Task: estimate the r²SCAN result for a neutral vacant Ir site in strontium iridium silicide (SrIr₂Si₂) (space group I4/mmm, No. 139) (25-atom cell, μi = μi(pure element)).
Answer: defect formation enthalpy ΔHf 2.50 eV

Task: estimate the MACE-MPA-0 (machine-learned potential) result for a neutral Ca-on-Y antisite defect in barium calcium yttrium telluride (Ba₂CaYTe₄) (space group P2/m, No. 10) (32-atom cell, μi = μi(pure element)).
Answer: defect formation enthalpy ΔHf -0.77 eV

Q: What does optB88-vdW give for the neutral Nb self-interstitial in tantalum niobium molybdenum sulfide (TaNb₂MoS₈) (space group Pmm2, No. 25) (24-atom cell, μi = μi(pure element)) (remark: doubtful: it includes the strain energy of another functional's geometry)?
A: The defect formation enthalpy ΔHf is -1.99 eV.

Task: estimate the HSE result for a neutral vacant Te site (next to 1 Mg and 3 Zn) in MgZn₃S₂Te₂ (space group Pm, No. 6) (32-atom cell, μi = μi(pure element)) (remark: doubtful: it includes the strain energy of another functional's geometry).
Answer: defect formation enthalpy ΔHf 2.66 eV

Q: What does GGA-PBEsol give for a neutral Si-on-Sn antisite defect in SnGeSi (space group P3̄m1, No. 164) (24-atom cell, μi = μi(pure element))?
A: The defect formation enthalpy ΔHf is -0.10 eV.

Q: What does r²SCAN+SOC give for a neutral vacant Ge site (4-fold site) in magnesium lanthanum nickel germanide (MgLa₂Ni₄Ge₃) (space group P4̄m2, No. 115) (30-atom cell, μi = μi(pure element)) (remark: doubtful: it includes the strain energy of another functional's geometry)?
A: The defect formation enthalpy ΔHf is 3.30 eV.

Task: estimate the BLYP+D3 result for a neutral vacant Sn site (site 1 of 2) in magnesium cadmium tin oxide (MgCd₃Sn₂O₆) (space group Pm, No. 6) (24-atom cell, μi = μi(pure element)) (remark: doubtful: it includes the strain energy of another functional's geometry).
Answer: defect formation enthalpy ΔHf 3.85 eV

Q: What does optB88-vdW give for a neutral Ca vacancy in CaPdPtGe2 (space group I-4m2) (25-atom cell, from the pure elements)?
A: The defect formation enthalpy ΔHf is 3.28 eV.

Task: estimate the r²SCAN-L result for a neutral vacant Mn site in intermetallic Ta₃Mn (space group Pm3̄n, No. 223) (32-atom host supercell, Mn-rich regime) (remark: doubtful: it includes the strain energy of another functional's geometry).
Answer: defect formation enthalpy ΔHf 3.20 eV

Task: estimate the GGA-PBEsol result for a neutral vacant Au site (site 3 of 3) in intermetallic Mg₂Sc₂Au₃Zn (space group P4̄m2, No. 115) (32-atom cell, μi = μi(pure element)).
Answer: defect formation enthalpy ΔHf 2.13 eV

Q: What does MACE-MPA-0 (machine-learned potential) give for a neutral vacant Cu site in titanium copper oxide (Ti₄Cu₃O₁₂) (space group Im3̄, No. 204) (38-atom cell, μi = μi(pure element))?
A: The defect formation enthalpy ΔHf is 2.87 eV.

Q: What does PET-MAD-S 1.6 (machine-learned potential) give for a neutral Y-on-Ba antisite defect (site 1 of 2) in barium lanthanum yttrium selenide (Ba₂LaYSe₄) (space group P2/m, No. 10) (32-atom cell, μi = μi(pure element))?
A: The defect formation enthalpy ΔHf is 1.59 eV.

Q: What does LDA give for a neutral Ag vacancy (4-fold site) in SrAg5Se4 (space group Immm) (30-atom cell, from the pure elements) (remark: doubtful: it includes the strain energy of another functional's geometry)?
A: The defect formation enthalpy ΔHf is 0.64 eV.

Q: What does MACE-MPA-0 (machine-learned potential) give for a neutral Ga vacancy (site 6 of 6) in Ga6Al2NP7 (space group Pm) (32-atom cell, from the pure elements)?
A: The defect formation enthalpy ΔHf is 3.07 eV.

Q: What does HSE give for a neutral Ge vacancy (next to 1 Ge, 2 Si and 1 Sn) in Sn5Ge3Si4 (space group P1) (24-atom cell, from the pure elements) (remark: doubtful: it includes the strain energy of another functional's geometry)?
A: The defect formation enthalpy ΔHf is 1.90 eV.

Task: estimate the r²SCAN result for a neutral vacant Sb site (site 1 of 2) in Al₆PAs₃Sb₂ (space group P3m1, No. 156) (48-atom cell, μi = μi(pure element)) (remark: doubtful).
Answer: defect formation enthalpy ΔHf 3.25 eV